compound, symmetry, method, result
Ga3SiCN3, Pm, "r2SCAN, of the electrons alone, at long wavelengths", birefringence 0.047; refractive index 2.370
Cu2SiS3, Cmc21, "B3LYP, of the electrons alone, at long wavelengths", birefringence 0.089; refractive index 2.511
BeAg2SiTe4, I-4, "r2SCANh, of the electrons alone, at long wavelengths", birefringence 0.034; refractive index 2.870
Mo2MgO4, Fd-3m, "HSE06, on the structure from r2SCAN+U, of the electrons alone, at long wavelengths", birefringence 0.018
CaGeO3 wollastonite, -, "r2SCANh, of the electrons alone, at long wavelengths", birefringence 0.025; refractive index 1.689
VMnAgO4, Pnma, "HSE06, on the structure from r2SCAN+U, of the electrons alone, at long wavelengths", birefringence 0.036; refractive index 2.143
CdAl4O7, C2/c, "r2SCAN0, of the electrons alone, at long wavelengths", birefringence 0.034; refractive index 1.637
WSn3O6, P1, "r2SCAN, of the electrons alone, at long wavelengths", birefringence 0.176; refractive index 1.975
Ba8Ti3Nb4O24, P-3m1, "r2SCANh, of the electrons alone, at long wavelengths", birefringence 0.098; refractive index 2.201
HfZrO4, P21/c, "PBE0, of the electrons alone, at long wavelengths", birefringence 0.120; refractive index 2.047
ZrLa2O5, Pnma, "HSE06, of the electrons alone, at long wavelengths", birefringence 0.022; refractive index 1.996
cubic ZrSrO3, -, "PBE0, of the electrons alone, at long wavelengths", birefringence 0.000; refractive index 1.991